bare wurtzite ZnO(10-10), etch step NF3(g) → F (on 1 Zn) + F (on 2 Zn) + NF (on 1 O), with the surface's Zn-O formed, and Zn-O parted (NF3 breaking its N-F bond), 1.34 nm² cell by r²SCAN+rVV10 -> outward dipole moment of the cell with the products adsorbed, relative to the unreacted surface -0.50 e Å
reaction HCl* → Cl* + H* on Al/Cu-terminated θ-CuAl2(101) by optB88-vdW//rev-vdW-DF2 (remark: the same calculation in rev-vdW-DF2 missed its lab check) -> activation barrier relative to the adsorbed reactant 0.10 eV, transition-state energy relative to the gas-phase reactant -0.18 eV
Al-site Cu at the coincidence interface of IrAl(110) on O-terminated α-quartz SiO2(0001), most energetically favourable site, 1 impurity atom per 1.27 nm², cell matching 10:6, misorientation 0°, strain on SiO2 1.4%/-0.6% by r²SCAN (remark: an idealized interface, with no sites tried inside the SiO2; the partner has distorted; the host has moments that may be an artifact) -> distance from the Cu solute to the nearest Ir atom 2.54 Å, distance from the Cu solute to the nearest Al atom 2.69 Å, distance from the Cu solute to the nearest O atom 3.45 Å, QTAIM charge of the Cu solute 0.17 e, Voronoi volume of the Cu solute 17.4 Å³
Cl-covered Si0.5Ge0.5(100)(2×1) (two Cl per dimer, one on each atom), one impact of a neutral 50 eV Ar atom, impact at θ_i = 75°, aimed 1.85 Å off Cl lying 1.9 Å above the top and 1.08 Å off Cl lying 2.0 Å above the top, slab held at 0 K, depths counted downward from the highest host atom, negative above it by r²SCAN molecular dynamics (remark: one trajectory, not a mean) -> E_k(slab) after 0.8 fs 0.00 eV, E_k(slab) after 5 fs 0.00 eV, E_k(slab) after 9.2 fs 0.00 eV, E_k(slab) after 13.4 fs 0.00 eV, E_k(slab) after 17.6 fs 0.00 eV, E_k(slab) after 21.7 fs 0.00 eV
4H-SiC (P63mc, hexagonal), Mg-As pair (Mg_{Si}–As_{Si}), 4H polytype, charge 0, spin 1/2, on the quasi-cubic site of Si and the quasi-cubic site of Si, about C1 symmetry, nucleus: C with 4 Si at 1.88 to 1.90 Å, 2.87 Å from the atom with the most spin, the higher in isotropic coupling's size of 2 such by HSE06 -> isotropic ¹³C hyperfine coupling constant 16.9 MHz, axial component b of the carbon-13 hyperfine tensor (A∥ = a + 2b) 6.50 MHz, net spin within the atom's Voronoi cell 0.059 electrons, PAW-sphere s spin population of the atom 0.003 electrons, site-projected net spin of p character (PAW sphere) 0.035 electrons
third reaction intermediate for H2F3⁻-induced rupture of the Si-N bond in a Si(CH3)2(NH2)-NHSiH3 cluster representing SiCN, in aqueous solution, 3 further explicit waters, etchant at 1 mol/L, associative path; at this point: adduct by ωB97M-V/SMD//B3LYP-D4 -> Wiberg index of the scissile Si–N bond to the leaving group 0.35, central Si atomic charge (IAO) 1.65 e, intrinsic atomic orbital (IAO) charge of the departing nitrogen -0.94 e
a-In-Ga-O (cation ratio In:Ga = 3:1), O atom (bonded to 3 In; 2.87 Å from the defect) at interstitial H (charge +1; as a hydroxyl; nearest metals In at 2.6 Å, In at 2.6 Å, In at 2.6 Å, In at 2.8 Å and In at 3.2 Å) by HSE06 on r²SCAN geometries (remark: such values missed their lab check; a learned potential made the glass; includes a lasting rearrangement of the glass) -> oxygen-17 quadrupolar coupling C_Q 4.98 MHz
Mg at the coincidence interface of Cu(111) with N-terminated wurtzite AlN(000-1), substituting for Cu 0.8 Å from the interface plane, one solute atom per 0.72 nm², matched at 13:9 surface cells, rotated by 13.9°, AlN strained by -2.2% and -2.2% by r²SCAN (remark: not checked against measurements; an idealized interface, with no sites tried inside the AlN; the cell's two interfaces act on each other across the thin layer) -> E_seg relative to a substitutional site in bulk Cu (negative if bound) -1.91 eV
a-Ga-Zn-O (cation ratio Ga:Zn = 5:1), O atom (bonded to 2 Ga and 1 Zn; 3.89 Å from the defect) at interstitial H (charge -1; as a hydroxyl; nearest metals Zn at 2.5 Å, Ga at 2.5 Å, Ga at 2.6 Å, Ga at 2.6 Å and Ga at 2.8 Å) by r²SCAN (remark: such values missed their lab check; a learned potential made the glass; metals trap two of the electrons) -> oxygen-17 quadrupolar coupling C_Q 5.43 MHz, asymmetry η_Q of the quadrupole coupling tensor 0.38
SiO2 on Si0.75Ge0.25(110) strained to Si, O atom (bonded to 2 Si at 1.62 to 1.64 Å with an angle of 127°; 2.3 Å from the defect's centre; 2.3 Å into the amorphous SiO2 from the interface) at an O vacancy (charge 0; 0.6 Å into the amorphous SiO2 from the interface) in a stack by PBEsol ΔSCF on HSE06 geometries (remark: atoms' shifts narrowly missed their lab check; one small model of the interface) -> O 1s core-level shift relative to the same atom in the defect-free structure -0.20 eV, O 1s initial-state shift referenced to the same atom without the defect 0.16 eV, ΔE_B^final(O 1s), screening term only, vs. the same atom without the defect -0.36 eV
uncoated GaN(10-10) substrate, ordered monolayer of the carboxylic acid C8H8O2 (R-COOH → RCOO* + H*, R = benzyl, H* on a surface anion), molecules packed at 2.43 per nm², 2 to a cell by rev-vdW-DF2 (remark: this kind of calculation missed its lab check) -> film thickness from the topmost atom of the uncoated substrate to the topmost atom of the monolayer, ignoring hydrogen 4.7 Å
COOH on Ru(0001) with 1.3 dmpd nm⁻² preadsorbed, 1.59 nm² cell, dmpd: 2,4-dimethylpentadienyl by rev-vdW-DF2 (remark: this method missed its lab check on clean surfaces) -> formation energy relative to H2O(g), CH4(g) and H2(g) 0.96 eV